PdSi3As2 (P1) was studied in r2SCAN meta-GGA, where its elastic stiffness constant C24 equals -21.0 GPa, its elastic stiffness constant C25 equals -20.0 GPa, its elastic stiffness constant C26 equals 6.6 GPa, its elastic stiffness constant C34 equals 11.4 GPa, its elastic stiffness constant C35 equals 13.9 GPa and its elastic stiffness constant C36 equals -5.2 GPa.
Within r2SCAN+U, perovskite CrPuO3 is found to have a calculated VBM–CBM gap of 1.44 eV.